First-principles data

Ba1 Eu2 O8 P2 in R3̄m by DFT (r2SCAN) -> magnetisation 0.94 T
U2Rh2In in P4/mbm by DFT (r2SCAN) -> mean Bader basin volume (U) 20.6 Å³, mean Bader basin volume (Rh) 20.7 Å³, mean Bader basin volume (In) 22.7 Å³